## Ag12AuIn3 (P4/mmm)
SevenNet-l3i5 (machine-learned potential) results
incompressibility: 83 GPa

## CaS₂C₂O₆F₆ (#148)
r2SCAN+D3(BJ) results
mean NN distance: 1.449 Å
smallest first-neighbour distance of fluorine: 1.341 Å
distance from fluorine to the furthest atom in its first coordination sphere: 1.341 Å